First-principles data

formula; symmetry; functional; bulk modulus B [GPa]
ordered In₀.₄Ga₀.₆P; C2, no. 5; PBEsol; 77
Sc₂Ni₂Si; C2/c, no. 15; PBEsol; 130